{"compound": "monoclinic ZrO2", "space_group": "P2_1/c", "system": "lanthanum-carbon pair (La(Zr)–C(O)), charge +3, at a 3-fold site of O, C1 symmetry, atom: the defect's C, with 2 O and 2 Zr as neighbours", "method": "r²SCAN", "remark": "the structure may be metastable in r2SCAN", "single-atom (Einstein) wavenumber (stiffest axis, with all other atoms held) [cm-1]": 1059, "single-atom (Einstein) wavenumber (middle axis, with all other atoms held) [cm-1]": 985, "single-atom (Einstein) wavenumber (softest axis, with all other atoms held) [cm-1]": 523}
{"compound": "h-BN", "space_group": "P63/mmc", "system": "C on N's site next to Mg on B's site, at the measured lattice, charge 0, C1 symmetry, atom: the defect's C, with 2 B and 1 Mg as neighbours", "method": "PBEsol", "single-atom (Einstein) wavenumber (stiffest axis, with all other atoms held) [cm-1]": 1084}
{"compound": "zinc-blende GaAs", "space_group": "F-43m", "system": "B on Ga's site next to Mg on Ga's site, charge -1, Cs symmetry, atom: the defect's B, with 4 As as neighbours", "method": "r²SCAN", "single-atom (Einstein) wavenumber (stiffest axis, with all other atoms held) [cm-1]": 512, "single-atom (Einstein) wavenumber (middle axis, with all other atoms held) [cm-1]": 475, "single-atom (Einstein) wavenumber (softest axis, with all other atoms held) [cm-1]": 456}
{"compound": "AlN", "system": "hafnium-beryllium pair (Hf(Al)–Be(Al)), charge +1, C1 symmetry, atom: the defect's Be, with 3 N as neighbours", "method": "r²SCAN", "single-atom (Einstein) wavenumber (stiffest axis, with all other atoms held) [cm-1]": 683, "single-atom (Einstein) wavenumber (middle axis, with all other atoms held) [cm-1]": 630, "single-atom (Einstein) wavenumber (softest axis, with all other atoms held) [cm-1]": 449}
{"compound": "AlAs", "system": "hydrogen-carbon pair (H(i)–C(As)), charge 0, C3v symmetry, atom: the defect's H, with 1 C as neighbours", "method": "r²SCAN", "single-atom (Einstein) wavenumber (stiffest axis, with all other atoms held) [cm-1]": 2599, "single-atom (Einstein) wavenumber (middle axis, with all other atoms held) [cm-1]": 591, "single-atom (Einstein) wavenumber (softest axis, with all other atoms held) [cm-1]": 579}
{"compound": "molybdenite (MoS2)", "space_group": "P6_3/mmc", "system": "phosphorus-carbon pair (P(S)–C(S)), 2H polytype, at the measured lattice, charge -1, C3v symmetry, atom: the defect's P, with 1 C and 3 Mo as neighbours", "method": "r²SCAN", "single-atom (Einstein) wavenumber (stiffest axis, with all other atoms held) [cm-1]": 339, "single-atom (Einstein) wavenumber (middle axis, with all other atoms held) [cm-1]": 330, "single-atom (Einstein) wavenumber (softest axis, with all other atoms held) [cm-1]": 328}
{"compound": "Ge", "system": "phosphorus-boron pair (P(Ge)–B(Ge)), at the measured lattice, charge 0, C3v symmetry, atom: the defect's P, with 1 B and 3 Ge as neighbours", "method": "r²SCAN", "single-atom (Einstein) wavenumber (stiffest axis, with all other atoms held) [cm-1]": 307, "single-atom (Einstein) wavenumber (middle axis, with all other atoms held) [cm-1]": 307, "single-atom (Einstein) wavenumber (softest axis, with all other atoms held) [cm-1]": 304}
{"compound": "alpha-Al2O3", "space_group": "R-3c", "system": "fluorine-carbon pair (F(O)–C(Al)), charge +3, C1 symmetry, atom: the defect's C, with 3 O as neighbours", "method": "r²SCAN", "single-atom (Einstein) wavenumber (stiffest axis, with all other atoms held) [cm-1]": 1234, "single-atom (Einstein) wavenumber (middle axis, with all other atoms held) [cm-1]": 1222, "single-atom (Einstein) wavenumber (softest axis, with all other atoms held) [cm-1]": 738}
{"compound": "diamond cubic Si", "space_group": "Fd-3m", "system": "Bi on Si's site next to S on Si's site, charge 0, Cs but nearly C3v symmetry, atom: the defect's S, with 3 Si as neighbours", "method": "r²SCAN", "remark": "a nearby empty level may soften the modes too much", "single-atom (Einstein) wavenumber (stiffest axis, with all other atoms held) [cm-1]": 280, "single-atom (Einstein) wavenumber (middle axis, with all other atoms held) [cm-1]": 227, "single-atom (Einstein) wavenumber (softest axis, with all other atoms held) [cm-1]": 188, "single-atom (Einstein) wavenumber (stiffest axis, with all other atoms held, 64-site cell, one k-point) [cm-1]": 285}
{"compound": "HfO2", "space_group": "Pca21", "system": "Si on Hf's site next to Zr on Hf's site, charge 0, C1 symmetry, atom: the defect's Si, with 5 O as neighbours", "method": "r²SCAN", "single-atom (Einstein) wavenumber (stiffest axis, with all other atoms held) [cm-1]": 495, "single-atom (Einstein) wavenumber (middle axis, with all other atoms held) [cm-1]": 460, "single-atom (Einstein) wavenumber (softest axis, with all other atoms held) [cm-1]": 392}
{"compound": "4H-SiC", "space_group": "P63mc", "system": "Cl on C's site next to Sc on Si's site, 4H polytype, charge -2, C1 symmetry, atom: the defect's Cl, with 3 Si and 1 Sc as neighbours", "method": "RPBE at r2SCAN's lattice", "single-atom (Einstein) wavenumber (stiffest axis, with all other atoms held) [cm-1]": 353}
{"compound": "GaN", "system": "fluorine-cadmium pair (F(N)–Cd(Ga)), charge +1, Cs symmetry, atom: the defect's F, with 3 Ga and 1 Cd as neighbours", "method": "RPBE at r2SCAN's lattice", "single-atom (Einstein) wavenumber (stiffest axis, with all other atoms held) [cm-1]": 284}
{"compound": "A-type La2O3", "system": "zirconium-aluminum pair (Zr(La)–Al(La)), charge +1, C1 but nearly Cs symmetry, atom: the defect's Al, with 4 O as neighbours", "method": "r²SCAN", "single-atom (Einstein) wavenumber (stiffest axis, with all other atoms held) [cm-1]": 535, "single-atom (Einstein) wavenumber (middle axis, with all other atoms held) [cm-1]": 484, "single-atom (Einstein) wavenumber (softest axis, with all other atoms held) [cm-1]": 449}